First-principles data

Task: estimate the r²SCAN result for tetragonal AlH$_4$Th$_2$ (I4/mcm, #140).
Answer: plasma frequency 3.36 eV, rms Fermi velocity 5.46 ×10⁵ m/s, resistivity times mean free path 25.1 ×10⁻¹⁶ Ω m², lowest plasma frequency 2.98 eV, highest plasma frequency 4.01 eV and resistivity times mean free path along best axis 18.5 ×10⁻¹⁶ Ω m²

Task: estimate the r²SCAN result for rhombohedral AsO$_{12}$Sc$_6$ (R-3, #148).
Answer: plasma frequency 0.83 eV, rms Fermi velocity 0.82 ×10⁵ m/s, resistivity times mean free path 63.5 ×10⁻¹⁶ Ω m², lowest plasma frequency 0.65 eV, highest plasma frequency 0.91 eV and resistivity times mean free path along best axis 52.9 ×10⁻¹⁶ Ω m²

Q: What does r²SCAN give for tetragonal GeNi$_9$Ta$_2$ (P4/mmm, #123)?
A: The plasma frequency is 2.12 eV, the rms Fermi velocity is 1.73 ×10⁵ m/s, the resistivity times mean free path is 21.7 ×10⁻¹⁶ Ω m², the lowest plasma frequency is 1.20 eV, the highest plasma frequency is 2.45 eV and the resistivity times mean free path along best axis is 16.7 ×10⁻¹⁶ Ω m².

Q: What does r²SCAN give for cubic Fe$_4$PtTa (F-43m, #216)?
A: The plasma frequency is 2.99 eV, the rms Fermi velocity is 3.92 ×10⁵ m/s, the resistivity times mean free path is 23.1 ×10⁻¹⁶ Ω m² and the spin polarisation of current is 57 %.

Q: What does r²SCAN give for Sc6CuZn3 (P21/m)?
A: The plasma frequency is 1.59 eV, the rms Fermi velocity is 1.51 ×10⁵ m/s, the resistivity times mean free path is 32.6 ×10⁻¹⁶ Ω m², the lowest plasma frequency is 1.47 eV, the highest plasma frequency is 1.67 eV and the resistivity times mean free path along best axis is 30.3 ×10⁻¹⁶ Ω m².

Task: estimate the r²SCAN result for hexagonal Ge$_2$Sn$_4$V$_6$Y (P6/mmm, #191).
Answer: plasma frequency 2.33 eV, rms Fermi velocity 2.81 ×10⁵ m/s, resistivity times mean free path 27.2 ×10⁻¹⁶ Ω m², lowest plasma frequency 1.87 eV, highest plasma frequency 2.53 eV and resistivity times mean free path along best axis 23.2 ×10⁻¹⁶ Ω m²

Q: What does r²SCAN give for orthorhombic Pd$_5$SnY$_6$ (Cmmm, #65)?
A: The plasma frequency is 3.70 eV, the rms Fermi velocity is 4.32 ×10⁵ m/s, the resistivity times mean free path is 16.9 ×10⁻¹⁶ Ω m², the lowest plasma frequency is 3.58 eV, the highest plasma frequency is 3.91 eV and the resistivity times mean free path along best axis is 15.8 ×10⁻¹⁶ Ω m².

Q: What does r2SCAN+rVV10 give for tetragonal LaSe$_2$ (lanthanum diselenide) (I4/mmm, #139)?
A: The plasma frequency is 4.73 eV, the rms Fermi velocity is 12.1 ×10⁵ m/s, the resistivity times mean free path is 26.6 ×10⁻¹⁶ Ω m², the lowest plasma frequency is 0.14 eV, the highest plasma frequency is 5.79 eV and the resistivity times mean free path along best axis is 17.7 ×10⁻¹⁶ Ω m².